Calculated properties

diffusion of silicon along the Σ3 (111)[1-10] symmetrical tilt grain boundary in body-centered cubic molybdenum by r2SCAN (remark: this method missed its lab check) => migration energy of the Si interstitial or interstitialcy along [1-10] 1.85 eV, migration energy of the Si interstitial or interstitialcy along [11-2] 1.85 eV